Computed values

r2SCAN + harmonic transition-state theory run on oxygen vacancy (V_O) close to the interface between amorphous Al2O3 and amorphous In3GaZn2O8, 0.4 Å into the amorphous Al2O3 from interface 1, total charge +1, reaction: H in the O vacancy → the vacancy + H on a nearby anion (remark: one path at one site in one model; only H's modes are counted; no tunnelling; not checked against measurements) finished: forward H/D kinetic isotope effect at 125 °C = 1.7, forward H/D kinetic isotope effect at 400 °C = 1.5, H/D KIE for the reverse step at 125 °C = 4.3, H/D KIE for the reverse step at 400 °C = 2.4
r2SCAN + harmonic transition-state theory run on a regular Hf-O bond near the interface of amorphous HfO2 on amorphous InGaZn4O7, 1.7 Å into the amorphous HfO2 from interface 2, total charge 0, reaction: Hf-O + H2 → Hf-H + H-O (remark: one path at one site in one model; only H's modes are counted, with one too many at the saddle; no tunnelling; not checked against measurements) finished: forward H/D kinetic isotope effect at 125 °C = 1.5, forward H/D kinetic isotope effect at 400 °C = 1.3, H/D KIE for the reverse step at 125 °C = 2.2, H/D KIE for the reverse step at 400 °C = 1.5
r2SCAN + harmonic transition-state theory run on Ge DB with Ge_2O backbonding near the Al2O3/Ge(001) interface, 0.3 Å into the Ge from interface 2, the lower (001) face of Ge against Al2O3, total charge +1, reaction: Ge-H + H on an anion → bare Ge + H2 (remark: one path at one site in one model; only H's modes are counted; no tunnelling; not checked against measurements) finished: forward H/D kinetic isotope effect at 125 °C = 2.7, forward H/D kinetic isotope effect at 400 °C = 1.8, H/D KIE for the reverse step at 125 °C = 1.6, H/D KIE for the reverse step at 400 °C = 1.6
r2SCAN + harmonic transition-state theory run on threefold-coordinated Ge atom with one dangling bond and three Ge neighbours, near the interface between GeO2 and Ge(001), 1.5 Å into the Ge from interface 2, total charge +1, reaction: Ge-H + H on an anion → bare Ge + H2 (remark: one path at one site in one model; a higher saddle may be missing; the reactants have a lower arrangement; a lower spin state wasn't relaxed; only H's modes are counted; no tunnelling; not checked against measurements) finished: forward H/D kinetic isotope effect at 125 °C = 2.9, forward H/D kinetic isotope effect at 400 °C = 1.9
r2SCAN + harmonic transition-state theory run on V_N defect in the interface region of Al2SiO5 on GaN(0001), 1.5 Å into the GaN from interface 1, the Ga face, (0001), of GaN against Al2SiO5, total charge +1, reaction: the N vacancy + H2 → 2 H on its cations (remark: one path at one site in one model; only H's modes are counted; no tunnelling; not checked against measurements) finished: forward H/D kinetic isotope effect at 125 °C = 2.9, forward H/D kinetic isotope effect at 400 °C = 2.2, H/D KIE for the reverse step at 125 °C = 1.5, H/D KIE for the reverse step at 400 °C = 1.4
r2SCAN + harmonic transition-state theory run on Si dangling bond (three O back bonds) near the SiO2/Si(001) interface (model 4), 3.8 Å into the amorphous SiO2 from interface 1, total charge 0, reaction: Si• + H2 → Si-H + H (remark: one path at one site in one model; only H's modes are counted; no tunnelling; the same calculation in HSE06 missed its lab check) finished: forward H/D kinetic isotope effect at 125 °C = 4.6, forward H/D kinetic isotope effect at 400 °C = 2.9, H/D KIE for the reverse step at 125 °C = 2.2, H/D KIE for the reverse step at 400 °C = 1.7
r2SCAN + harmonic transition-state theory run on silicon dangling bond with two Si neighbors and one O neighbor, near the interface of a HfO2/SiO2 bilayer on Si(001), 0.5 Å into the Si from interface 4, the lower (001) face of Si against SiO2, total charge 0, reaction: Si-H + HCl → Si-Cl + H2 (remark: one path at one site in one model; only H's modes are counted, with one too many at the saddle; no tunnelling; not checked against measurements) finished: forward H/D kinetic isotope effect at 125 °C = 1.0, forward H/D kinetic isotope effect at 400 °C = 0.9, H/D KIE for the reverse step at 125 °C = 1.1, H/D KIE for the reverse step at 400 °C = 1.0
r2SCAN + harmonic transition-state theory run on O vacancy near the interface of SiO2 on relaxed Si0.25Ge0.75(001), 0.1 Å into the Si0.25Ge0.75 from interface 1, total charge 0, reaction: Si-Si + H2O → Si-OH + H-Si (remark: one path at one site in one model; only H's modes are counted; no tunnelling; not checked against measurements) finished: forward H/D kinetic isotope effect at 125 °C = 4.5, forward H/D kinetic isotope effect at 400 °C = 2.6, H/D KIE for the reverse step at 125 °C = 1.9, H/D KIE for the reverse step at 400 °C = 1.6
r2SCAN + harmonic transition-state theory run on regular network O atom close to the interface of amorphous HfO2 on amorphous InGa3Zn2O8, 0.7 Å into the amorphous InGa3Zn2O8 from interface 1, total charge +1, reaction: O-H → H on another O, sought towards the channel's middle (remark: one path at one site in one model; only H's modes are counted, with one too many at the saddle; no tunnelling; not checked against measurements) finished: forward H/D kinetic isotope effect at 125 °C = 2.1, forward H/D kinetic isotope effect at 400 °C = 1.5, H/D KIE for the reverse step at 125 °C = 2.3, H/D KIE for the reverse step at 400 °C = 1.5
r2SCAN + harmonic transition-state theory run on near-interface Si dangling bond with three O back-bonds at SiO2/Si-strained Si0.75Ge0.25(001), 3.6 Å into the amorphous SiO2 from interface 2, total charge 0, reaction: Si-H + HF → Si-F + H2 (remark: one path at one site in one model; only H's modes are counted; no tunnelling; not checked against measurements) finished: forward H/D kinetic isotope effect at 125 °C = 3.5, forward H/D kinetic isotope effect at 400 °C = 2.3
r2SCAN + harmonic transition-state theory run on silicon dangling bond backed by one germanium, one oxygen and one silicon atom near the interface of HfO2/SiO2 on Si0.75Ge0.25(001) strained to the silicon lattice, 0.6 Å into the Si0.75Ge0.25 from interface 1, the upper (001) face of Si0.75Ge0.25 against SiO2, total charge 0, reaction: Si-H + H2O → Si-OH + H2 (remark: one path at one site in one model; only H's modes are counted, with one too many at the saddle; no tunnelling; not checked against measurements) finished: forward H/D kinetic isotope effect at 125 °C = 1.1, forward H/D kinetic isotope effect at 400 °C = 1.1
r2SCAN + harmonic transition-state theory run on regular network O atom close to the interface of amorphous HfO2 on amorphous In2O3, 6.5 Å into the amorphous In2O3 from interface 1, total charge +1, reaction: O-H → H on another O, sought towards the channel's middle (remark: one path at one site in one model; may include a change elsewhere in the stack; the reactants have a lower arrangement; only H's modes are counted; no tunnelling; not checked against measurements) finished: forward H/D kinetic isotope effect at 125 °C = 3.8, forward H/D kinetic isotope effect at 400 °C = 2.4